Calculated properties

Hf2Co12P7 (space group P-6) by SevenNet-0 (machine-learned potential) -> arithmetic mean of the Voigt and Reuss shear moduli 58.37 GPa, Young's modulus (Voigt–Reuss–Hill average) 160.9 GPa, elastic stiffness c11 295.1 GPa, elastic stiffness c12 184.7 GPa, elastic stiffness c13 186.1 GPa, elastic stiffness c33 276.0 GPa
BaMn2B2O6 (space group I4/mcm) by r2SCAN -> largest local spin magnetic moment μ_spin 4.510 μB
TaNbN (space group Cm), -0.8% biaxial strain in the (001) plane by PBEsol -> near-Fermi-level density of states (DOS, window half-width ≈ 0.2 eV) 0.365 states/eV per atom, strain-induced change in total energy 2.362 meV per atom, mean in-plane stress (negative in compression) -3.782 GPa
cubic SrSnO3 (space group Pm-3m, #221), at 5 GPa by MS2 -> average electron effective mass 0.22 m_e